Formula, Case, Functional, Remark, Result
"Si0.5Ge0.5(100)-(2×1), with one H on each dimer atom, then modified (H replaced by Cl: 3.3 per nm²)", "recoil ejection of Cl from the surface, kick along the outward normal to the Cl atom, which has 1 Cl-Si bond to the surface and is outermost, 1.22 nm² cell at 0 K", PBEsol on r²SCAN geometries, not checked against measurements, "E_removal (neutral Cl to infinite separation, unrelaxed) 4.42 eV"
"Si(110), with one H on each top Si atom, then modified (added HCl: 4.8 per nm²)", "recoil ejection of Cl from the surface, kick along the outward normal to the Cl atom, which has 1 Cl-Si bond to the surface and is outermost, 1.25 nm² cell at 0 K", HSE06 on r²SCAN geometries, the same calculation in r2SCAN missed its lab check on differences between elements' cohesive energies, "E_removal (neutral Cl to infinite separation, unrelaxed) 4.48 eV"
"hydroxylated monoclinic HfO2(001), with 7.6 bridging OH per nm², then modified (OH replaced by Br: 3.8 per nm²)", "recoil ejection of Br from the surface, kick along the outward normal to the Br atom, which has 2 Br-Hf bonds to the surface and lies 0.87 Å below the highest atom, 1.06 nm² cell at 0 K", HSE06 on r²SCAN geometries, not checked against measurements, "E_removal (neutral Br to infinite separation, unrelaxed) 5.28 eV"
GaN(0001) with three of every four top Ga atoms bonded to OH and the fourth to H2O, "recoil ejection of Ga(OH) from the surface, center-of-mass impulse on Ga(OH) along the outward normal, with its Ga atom 2.34 Å below the highest atom and 3 Ga-N bonds to the substrate, cell area 1.05 nm², T = 0 K", r²SCAN, not checked against measurements, energy to remove a neutral Ga(OH) fragment to infinity without any relaxation 7.24 eV
reconstructed bare β-Si3N4(0001), "recoil ejection of Si from the surface, Si atom held by 3 Si-N bonds to the surface, 0.66 Å below the outermost atom, recoil direction 50° from the outward normal with random open azimuth, 1.50 nm² cell, 0 K", r²SCAN, not checked against measurements, "E_removal (neutral Si to infinite separation, unrelaxed) 13.12 eV"
"chlorinated rutile TiO2(110), with 2.6 terminal Cl and 2.6 bridging Cl per nm²", "recoil ejection of Cl from the surface, PKA: outermost Cl with 1 Cl–Ti bond to the surface, direction: outward normal, cell: 1.15 nm², temperature: 0 K", r²SCAN, not checked against measurements, "E_removal (neutral Cl to infinite separation, unrelaxed) 4.14 eV"
surface obtained by adding 3.6 F atoms per nm² to bare Mo(110), "recoil ejection of Mo from the surface, θ = 0° kick along the outward normal to Mo, anchored by 10 Mo-Mo and 1 Mo-F bonds, 1.43 Å below the highest atom, 0.84 nm² cell, 0 K", PBEsol on r²SCAN geometries, the same calculation in r2SCAN missed its lab check on differences between elements' cohesive energies, "E_removal (neutral Mo to infinite separation, unrelaxed) 8.80 eV"
surface obtained by adding 2.2 O atoms per nm² to bare Al(110), "recoil ejection of Al from the surface, θ = 0° kick along the outward normal to Al, anchored by 6 Al-Al and 2 Al-O bonds, 1.29 Å below the highest atom, 0.90 nm² cell, 0 K", RPBE on r²SCAN geometries, the same calculation in r2SCAN missed its lab check on differences between elements' cohesive energies, "E_removal (neutral Al to infinite separation, unrelaxed) 4.51 eV"